DFT results

compound; space group; case; theory; result
hexagonal ZrCuAl; No. 194; constrained to the TiCuAl lattice; DFT-r2SCAN; "density of states within about 0.2 eV of the Fermi level 0.689 states/eV per atom; Drude plasma energy (mean over directions) 5.258 eV; Drude plasma energy (in the basal plane) 3.019 eV; Drude plasma energy (along c) 8.043 eV; resistivity times mean free path, ρλ (mean over directions) 8.807 10⁻¹⁶ Ω m²; resistivity times mean free path, ρλ (in the basal plane) 25.08 10⁻¹⁶ Ω m²"
ScTlGeI6; P312; -; PET-MAD-S 1.6 (machine-learned potential); volume 42.7 Å³/atom